Calculated properties

compound; space group; system; theory; net magnetic moment μ [μ_B/atom]
RuCo3Si4; R3; ε_biax = -1% in the (0001) plane; PBEsol; 0.11
VNbO4; Cmmm; ε_biax = -1% in the (010) plane; PBE; 0.29